the [In(CN)(H2O)5]²⁺ complex in water (octahedral, singlet, ligand bound by 1 C; ligand, in any protonation state: cyanide) was studied in ωB97M-V/SMD//B3LYP-D4 with no outer waters, where its In charge in Knizia's intrinsic atomic orbital scheme equals 1.58 e, its sum of IAO partial charges over the atoms of the CN ligand equals -0.50 e, its average intrinsic atomic orbital (IAO) charge per coordinated water molecule equals 0.18 e and its maximum hydrogen IAO charge equals 0.445 e.